{"formula": "Ag2 O7 S2", "sg": "C2/m", "xc": "r2SCAN", "mean Bader atomic volume of silver [Å^3]": 20.0, "mean Bader atomic volume of sulfur [Å^3]": 3.7, "mean Bader atomic volume of oxygen [Å^3]": 15.1}
{"formula": "Au2 Bi1 Sb1 Sr1", "sg": "P21/m", "xc": "r2SCAN+rVV10", "mean Bader atomic volume of strontium [Å^3]": 20.6, "mean Bader atomic volume of gold [Å^3]": 27.1, "mean Bader atomic volume of bismuth [Å^3]": 30.0, "mean Bader atomic volume of antimony [Å^3]": 26.9}
{"formula": "I2 N2 Sn1", "sg": "C2/m", "xc": "r2SCAN+rVV10", "mean Bader atomic volume of tin [Å^3]": 25.0, "mean Bader atomic volume of nitrogen [Å^3]": 19.5, "mean Bader atomic volume of iodine [Å^3]": 49.1}
{"formula": "Cu6 Mo1 Se8 Ti1", "sg": "P-42m", "xc": "r2SCAN", "mean Bader atomic volume of copper [Å^3]": 14.6, "mean Bader atomic volume of titanium [Å^3]": 10.0, "mean Bader atomic volume of molybdenum [Å^3]": 14.9, "mean Bader atomic volume of selenium [Å^3]": 29.8}